Calculated properties

We ran LAK on r2SCAN geometries on a Zn atom (bonded to 4 O; 2.27 Å from the defect) at an O vacancy (charge +2; the missing O was bonded to 1 In and 2 Zn; nearest metals Zn at 1.9 Å, Zn at 2.3 Å, In at 2.4 Å, Zn at 3.3 Å and In at 3.3 Å) in non-crystalline InGaZnO4 formed by cooling at 270 kelvin per picosecond (remark: such values missed their lab check; a learned potential made the glass) and found that its C_Q (e²qQ/h) of ⁶⁷Zn is -41.1 MHz.